Calculated properties

crystal	case	functional	remark	result
single Mo atom on freestanding 1T-PtS2 monolayer with one S vacancy in the top S layer	at the highest point of the minimum-energy path through the sheet	r²SCAN+rVV10	-	z − z_mid, with z_mid the mid-plane of the sheet 0.21 Å; net Bader charge of Mo 1.34 e; Hirshfeld spin moment of Mo 0.18 Bohr magnetons; net spin magnetization 0 Bohr magnetons; shortest Mo-S distance 2.25 Å; shortest Mo-Pt distance 2.44 Å
isolated Al atom on defective free-standing ML 1H-WSe2 (one V_Se, upper Se sublayer)	at the highest point of the minimum-energy path through the sheet	r²SCAN+rVV10	-	z − z_mid, with z_mid the mid-plane of the sheet -0.10 Å; net Bader charge of Al 2.12 e; Hirshfeld spin moment of Al 0.05 Bohr magnetons; net spin magnetization 1 Bohr magnetons; shortest Al-Se distance 2.34 Å; shortest Al-W distance 2.45 Å
isolated Bi atom on defective free-standing ML 1H-MoTe2 (one V_Te, upper Te sublayer)	relaxed adsorption geometry, approach from above	r²SCAN+rVV10	this method missed its lab check	z − z_mid, with z_mid the mid-plane of the sheet 2.04 Å
single Re atom on freestanding 1T-PtSe2 monolayer with one Se vacancy in the top Se layer	at the highest point of the minimum-energy path through the sheet	r²SCAN+rVV10	-	z − z_mid, with z_mid the mid-plane of the sheet 1.07 Å; net Bader charge of Re 0.90 e; Hirshfeld spin moment of Re 2.70 Bohr magnetons; net spin magnetization 3 Bohr magnetons; shortest Re-Pt distance 2.44 Å; shortest Re-Se distance 2.70 Å
one Sb atom on free-standing monolayer h-BN with a Stone-Wales defect	at its deepest site	r²SCAN+rVV10	the atom heals the defect	z − z_mid, with z_mid the mid-plane of the sheet 3.48 Å; net Bader charge of Sb 0.02 e; Hirshfeld spin moment of Sb 2.83 Bohr magnetons; net spin magnetization 3 Bohr magnetons; shortest Sb-N distance 3.50 Å; shortest Sb-B distance 3.71 Å
one Re atom on a free-standing 1H-MoS2 sheet with a MoS3 vacancy complex cut from the top side, three S neighbours of the missing Mo being absent	relaxed adsorption geometry, approach from above	r²SCAN+rVV10	this method missed its lab check	z − z_mid, with z_mid the mid-plane of the sheet -0.11 Å
individual Li atom on a free-standing 1H-WSe2 membrane with a single-atom W vacancy	as-landed position, atom supplied from below	r²SCAN+rVV10	this method missed its lab check	z − z_mid, with z_mid the mid-plane of the sheet -2.74 Å
one Ta atom on free-standing monolayer h-BN with a 21.8° tilt boundary of pentagons and heptagons, with B-B bonds	at the transition state for passing through	r²SCAN+rVV10	-	z − z_mid, with z_mid the mid-plane of the sheet 0.25 Å; net Bader charge of Ta 1.49 e; Hirshfeld spin moment of Ta 0.84 Bohr magnetons; net spin magnetization 1 Bohr magnetons; shortest Ta-N distance 1.95 Å; shortest Ta-B distance 2.06 Å
lone Cu adatom on a suspended 1T-PtSe2 sheet, one layer thick, with a single Pt vacancy	at the highest point of the minimum-energy path through the sheet	r²SCAN+rVV10	-	z − z_mid, with z_mid the mid-plane of the sheet 2.32 Å; net Bader charge of Cu 0.42 e; shortest Cu-Se distance 2.33 Å; sheet deformation energy 0.29 eV
isolated Fe atom on defective free-standing ML 1H-MoSe2 (one V_Se, upper Se sublayer)	relaxed adsorption geometry, approach from above	r²SCAN+rVV10	this method missed its lab check	z − z_mid, with z_mid the mid-plane of the sheet 1.72 Å
isolated Ca atom on substrate-free single-layer h-BN with a 21.8° misorientation tilt boundary of pentagons and heptagons having homonuclear B-B bonds	at the highest point of the minimum-energy path through the sheet	r²SCAN+rVV10	-	z − z_mid, with z_mid the mid-plane of the sheet 0.12 Å; net Bader charge of Ca 1.43 e; Hirshfeld spin moment of Ca 0.12 Bohr magnetons; net spin magnetization 0 Bohr magnetons; shortest Ca-N distance 2.07 Å; shortest Ca-B distance 2.26 Å
isolated Ni atom on defective free-standing ML 1H-MoSe2 (one V_Se, upper Se sublayer)	relaxed adsorption geometry, approach from above	r²SCAN+rVV10	this method missed its lab check	z − z_mid, with z_mid the mid-plane of the sheet 1.62 Å
single Cr atom on freestanding 1T-PtS2 monolayer with one S vacancy in the top S layer	at the highest point of the minimum-energy path through the sheet	r²SCAN+rVV10	-	z − z_mid, with z_mid the mid-plane of the sheet 0.36 Å; net Bader charge of Cr 1.16 e; Hirshfeld spin moment of Cr 2.90 Bohr magnetons; net spin magnetization 2 Bohr magnetons; shortest Cr-Pt distance 2.34 Å; shortest Cr-S distance 2.34 Å
single Fe atom on freestanding GaS monolayer with one S vacancy in the top S layer	at the lowest-energy site	r²SCAN+rVV10	-	z − z_mid, with z_mid the mid-plane of the sheet 0.17 Å; net Bader charge of Fe -0.04 e; Hirshfeld spin moment of Fe 1.90 Bohr magnetons; net spin magnetization 2 Bohr magnetons; shortest Fe-Ga distance 2.30 Å
one Ag atom on free-standing monolayer 1T-TiS2 with one S vacancy in the upper face	at the transition state for passing through	r²SCAN+rVV10	-	z − z_mid, with z_mid the mid-plane of the sheet -0.21 Å; net Bader charge of Ag 0.17 e; Hirshfeld spin moment of Ag 0.03 Bohr magnetons; net spin magnetization 3 Bohr magnetons; shortest Ag-S distance 2.38 Å; shortest Ag-Ti distance 2.53 Å
H/1H-WS2 (one H atom, free-standing monolayer, one top-side V_S)	saddle-point configuration for penetration	r²SCAN+rVV10	-	height above the sheet's mid-plane -1.44 Å; net Bader charge of hydrogen 0.02 e; magnetic moment in the PAW sphere of H 0.00 μB; shortest distance between the guest H and the S atoms of the sheet 1.46 Å; shortest distance between the guest H and the W atoms of the sheet 1.93 Å; maximum atomic displacement in the sheet 0.19 Å
single Fe atom on freestanding 1T-PtS2 monolayer with one S vacancy in the top S layer	as-landed position, atom supplied from below	r²SCAN+rVV10	this method missed its lab check	z − z_mid, with z_mid the mid-plane of the sheet -2.14 Å
isolated Ru atom on defective free-standing ML 1H-NbS2 (one V_S, upper S sublayer)	relaxed adsorption geometry, approach from above	rev-vdW-DF2	the same calculation in r2SCAN+rVV10 missed its lab check	z − z_mid, with z_mid the mid-plane of the sheet 1.65 Å
single Ga atom on freestanding GaS monolayer with one S vacancy in the top S layer	as-landed position, atom supplied from below	r²SCAN+rVV10	this method missed its lab check	z − z_mid, with z_mid the mid-plane of the sheet -4.20 Å
isolated Au atom on defective free-standing ML 1H-TaS2 (one V_S, upper S sublayer)	as-landed position, atom supplied from below	rev-vdW-DF2	the same calculation in r2SCAN+rVV10 missed its lab check	z − z_mid, with z_mid the mid-plane of the sheet -1.84 Å
one In atom on free-standing monolayer 1T-PtSe2 with one Pt vacancy	where it lands from above	r²SCAN+rVV10	this method missed its lab check	z − z_mid, with z_mid the mid-plane of the sheet 3.28 Å
single Zn atom on freestanding GaS monolayer with one S vacancy in the top S layer	as-landed position, atom supplied from below	r²SCAN+rVV10	this method missed its lab check	z − z_mid, with z_mid the mid-plane of the sheet -5.40 Å
isolated cadmium atom on a free-standing hexagonal BN monolayer with a single nitrogen vacancy	as-landed position, atom supplied from below	r²SCAN+rVV10	this method missed its lab check	z − z_mid, with z_mid the mid-plane of the sheet -2.74 Å
In adatom on monolayer 1H-MoS2 (free-standing, one S vacancy in the upper face) under 4% biaxial tension	as-landed position, atom supplied from below	r²SCAN+rVV10	this method missed its lab check	z − z_mid, with z_mid the mid-plane of the sheet -3.60 Å